Calculated properties

La3Pd4Zn7 (space group C2/m), (100) surface; r2SCAN; E_vac − E_F 3.0 eV
AgMg₂AlS₄ (space group I4̄); HSE06; computed band gap E_g 3.5 eV
Ag₂AlBSe₄ (space group I4̄); r2SCANh; net magnetization 0.0 μ_B/atom
YPd₅Hg₄ (space group Cmmm); r2SCAN; net magnetization 0.0 μ_B/atom